Calculated properties

Q: What does r2SCAN meta-GGA give for MgRh2Zn2 [C2/m]?
A: The permittivity at 633 nm (ε1) is -4.8 and the permittivity at 633 nm (ε2) is 18.

Q: What does r2SCAN meta-GGA give for PbOsF$_6$ [No. 2]?
A: The mean Bader charge (Pb) is 1.68 e, the mean Bader charge (Os) is 2.36 e and the mean Bader charge (F) is -0.67 e.

Q: What does r2SCAN meta-GGA give for RhPd$_{12}$Pt$_3$ [No. 123]?
A: The mean Bader charge (Rh) is 0.13 e, the mean Bader charge (Pd) is 0.05 e and the mean Bader charge (Pt) is -0.23 e.

Task: estimate the r2SCAN meta-GGA result for Pd13Au3 [Amm2].
Answer: sizes of spin moments (with spin-orbit coupling, Pd) 0.30 μB and net spin moment (with spin-orbit coupling) 3.83 μB per formula unit

Task: estimate the r2SCAN meta-GGA result for double perovskite LiSr$_2$ReO$_6$ [No. 225].
Answer: mean Bader charge (Li) 0.91 e, mean Bader charge (Sr) 1.66 e, mean Bader charge (Re) 3.09 e and mean Bader charge (O) -1.22 e

Task: estimate the r2SCAN meta-GGA result for TlCaGaO$_4$ [No. 63].
Answer: field gradient Vzz (Ga) -2.44 ×10²¹ V/m², field gradient's asymmetry (Ga) 0.87, quadrupole coupling size (Ga) 10.1 MHz and highest NQR line (Ga) 5.64 MHz

Q: What does r2SCAN meta-GGA give for Ru$_2$Si [No. 62]?
A: The volume is 13.0 Å³ per atom.

Task: estimate the r2SCAN meta-GGA result for Ni$_2$IrInB [No. 123].
Answer: width of hyperbolic range 0.00 eV and mean interband ε2 from 800 to 2500 nm 25

Task: estimate the r2SCAN meta-GGA result for Li8Hg2In [R-3m].
Answer: mean Bader basin volume (Li) 4.0 Å³, mean Bader basin volume (Hg) 51.4 Å³ and mean Bader basin volume (In) 60.3 Å³

Q: What does r2SCAN meta-GGA give for Ca$_3$Rh$_9$Sn$_3$Si$_2$ [No. 189]?
A: The reflectance (450 nm) is 50 %, the reflectance (550 nm) is 52 %, the reflectance (633 nm) is 52 % and the reflectance (650 nm) is 52 %.

Q: What does HSE06 hybrid DFT give for Fe3Rh2 [R-3m]?
A: The theoretical band gap is 0.00 eV.

Task: estimate the r2SCAN meta-GGA result for TiCu$_2$Zn$_3$ [No. 194].
Answer: quadrupole coupling size (Cu) 8.88 MHz and highest NQR line (Cu) 4.44 MHz

Q: What does r2SCAN meta-GGA give for MoNi$_4$Rh [No. 216]?
A: The electrons per atom (filled shells, Mo 4d) is 5.3, the band centre from the Fermi level (filled shells, Mo 4d) is -3.09 eV, the electrons per atom (filled shells, Ni 3d) is 8.8, the band centre from the Fermi level (filled shells, Ni 3d) is -2.35 eV, the electrons per atom (filled shells, Rh 4d) is 8.3 and the band centre from the Fermi level (filled shells, Rh 4d) is -2.85 eV.

Task: estimate the r2SCAN+rVV10 result for Ba$_2$Sn$_2$Sb$_2$P [No. 12].
Answer: bulk modulus 37 GPa

Q: What does r2SCAN meta-GGA give for CoSn$_2$ [No. 12]?
A: The mean Bader basin volume (Co) is 14.4 Å³ and the mean Bader basin volume (Sn) is 21.9 Å³.

Task: estimate the r2SCAN+U result for ZnCoTeO6 [P-31c].
Answer: electrons per atom (filled shells, Zn 3d) 9.9, band centre from the valence band top (filled shells, Zn 3d) -4.15 eV, electrons per atom (filled shells, Co 3d) 6.9, band centre from the valence band top (filled shells, Co 3d) -3.58 eV, electrons per atom (filled shells, Te 5s) 0.7 and band centre from the valence band top (filled shells, Te 5s) -9.54 eV